[r2SCAN meta-GGA] amorphous In-Ga mixed oxide with a molar In-to-Ga ratio of 1:2, Ga atom (neighbours O at 1.81, 1.82 and 1.90 Å; H at 1.62 Å; nearest metal Ga at 3.15 Å; 1.62 Å from the defect) at an O vacancy holding one H (charge +1; as H on metal; the missing O was bonded to 2 In and 1 Ga; nearest metals Ga at 1.7 Å, In at 2.1 Å, In at 2.3 Å, Ga at 3.4 Å and Ga at 3.5 Å) (remark: not checked against measurements; a learned potential made the glass; without the cell's charged background, about 0.2 eV higher per unit of positive charge; with the core hole its sign may differ): initial-state Ga 1s core-level binding energy shift relative to the Ga average in the defect-free film = 0.47 eV, defect-induced initial-state shift in the Ga 1s binding energy of the same atom = 0.83 eV
[HSE06 hybrid DFT] ordered PbZr0.5Ti0.5O3 [R3m, rhombohedral], erbium substitutional on lead, lattice site of multiplicity 3 and Wyckoff letter a, bonded to 9 O, bond lengths averaging 2.77 Å (remark: this method missed its lab check on levels): E_ZPL (hole capture, initial charge 0) = 3.15 eV, lattice relaxation energy for hole capture by the 0 charge state = 0.91 eV, mean energy of the phonons coupled to hole capture by a centre of charge 0 = 79 meV, classical hole capture barrier (q = 0) = 1.39 eV, E_em (radiative h⁺ capture, initial charge 0) = 2.24 eV, PL band width W(300 K) for hole capture by the 0 state = 0.66 eV
[LAK on r²SCAN geometries] P-doped InSb (F-43m, 4.5×10²⁰ cm⁻³, 3.12% of Sb sites substituted), periodic array of neutral dopants, at the undoped r2SCAN+rVV10 lattice, no spin-orbit coupling (remark: not checked against measurements): impurity potential seen by electrons 0.74 eV from E_C at a crystal momentum transfer of 0.83 Å⁻¹ (rms matrix element × V_cell) = 130 eV Å³
[HSE06 ΔSCF on r²SCAN+rVV10 geometries] bare monoclinic HfO2(-111), O atom (bonded to C, and to Hf of the surface; O-C 1.27 Å, O-surface Hf 2.20 Å) of intact adsorbed dicobalt hexacarbonyl tert-butylacetylene, coverage 0.76 per nm² (remark: not checked against measurements; at best metastable, as a reacted form is lower): core-level O 1s binding-energy shift (relative to O bonded to C in gaseous CCTBA) = -3.06 eV
[r2SCAN meta-GGA] amorphous In-Ga mixed oxide with a molar In-to-Ga ratio of 1:5, Ga atom (bonded to 5 O; to 4 O without the defect; 2.69 Å from the defect) at interstitial H (charge -1; as a hydroxyl; nearest metals Ga at 2.3 Å, Ga at 2.5 Å, Ga at 2.6 Å, Ga at 2.7 Å and Ga at 2.7 Å) (remark: not checked against measurements; a learned potential made the glass; metals trap two of the electrons, and in HSE06 such forms are almost never as stable as charge +1; includes a lasting rearrangement of the glass; without the cell's charged background, about 0.2 eV higher per unit of positive charge; with the core hole its sign may differ): initial-state Ga 1s core-level binding energy shift relative to the Ga average in the defect-free film = -0.47 eV, defect-induced initial-state shift in the Ga 1s binding energy of the same atom = -0.44 eV
[PBEsol ΔSCF on HSE06 geometries] pseudomorphic Al0.25Ga0.75N/GaN(0001), Al atom (bonded to 3 N at 1.88 to 1.90 Å; 1.9 Å from the defect's centre; 3.6 Å into the Al0.25Ga0.75N from the interface at the N face (000-1) of GaN) at an N vacancy (charge 0; spin moment 1 μB; 4.1 Å into the Al0.25Ga0.75N from the interface at the N face (000-1) of GaN) in a stack (remark: atoms' shifts narrowly missed their lab check; one small model of the interface; the alloy is an ordered stand-in; the mean of any spin-split line; includes a move of the unpaired electrons, which photoemission may not show; the frozen core made Al's shifts 12% off in test molecules): Al 2p chemical shift relative to the same atom in the absence of the defect = 0.04 eV
[rev-vdW-DF2] the reaction H2O* → OH* + H* on Ru(0001) precovered with 2.9 tmm per nm², 1.02 nm² cell, tmm: trimethylenemethane (remark: this method missed its lab check on clean surfaces' barriers; it binds differently on the clean surface): E_TS(covered) − E_TS(clean), both relative to the gas phase = 0.19 eV
[HSE06-D3(BJ)//r²SCAN+rVV10] amorphous Si2N2O surface with 1.7 NH2/nm², 3.4 OH/nm² and 3.4 NH/nm², etch step (*N)(*O)2Si(NH2) + HF(g) → (*N)(*O)2SiF + NH3(g) (HF replacing NH2, with a neighbouring group of the surface as the proton's relay), at the Si that starts bonded to O at 1.63, O at 1.64, N at 1.71 and N at 1.72 Å, whose 1.71 Å bond breaks, 1.18 nm² cell (remark: not checked against measurements; its edge-sharing tetrahedra may be unusually reactive; one patch of a glass that a learned potential made; one site of one small amorphous model; the surface is metastable, as it has a lower form): energy of reaction for infinitely separated reactants and products = -0.82 eV, E(adsorbed products) − E(separated reactants) = -1.19 eV, desorption energy E_des of the volatile product = 0.38 eV
[HSE06 hybrid DFT] zincite (zinc oxide), N_O-Li_i complex, charge +1, spin 1/2, about Cs symmetry, nucleus: O with 1 Li at 1.92 Å and 4 Zn at 2.02 to 2.08 Å, 3.03 Å from the atom with the most spin, mean of 2 alike: oxygen-17 hyperfine interaction tensor eigenvalue closest to zero = -2.58 MHz, ¹⁷O A-tensor eigenvalue of intermediate magnitude = -2.74 MHz, largest-magnitude principal value of the ¹⁷O hyperfine tensor = -13.8 MHz, core correction A_1c to the ¹⁷O Fermi-contact hyperfine coupling = 2.93 MHz
[RPBE on r²SCAN geometries] PtAl2 (platinum dialuminide) [Fm-3m], Ca diffusion via vacancies, on Al's site, paired with a vacancy of Al (remark: not checked against measurements): binding energy of the solute–vacancy pair (positive values mean binding) = 0.76 eV
[HSE06 hybrid DFT] 4H-silicon carbide [P63mc], Mg_Si-H_i complex, on the quasi-cubic site of Si, net spin 1 μB at charge 0 and 0 μB at charge -1: ΔQ (0/-1) = 0.76 amu^½ Å, largest atomic displacement between the 0 and -1 charge states = 0.07 Å
[r2SCAN meta-GGA] GaAs [F-43m], C on As's site at the Ga core of the Frank partial of vacancy type, Burgers vector 1/3⟨111⟩, line along ⟨110⟩, fault plane (111), lowest core structure found, one defect per 16.0 Å of line: nearest-neighbour distance of C in the bulk, charge state -1 = 2.04 Å, Löwdin atomic charge on C in the bulk (q = -1) = -0.75 e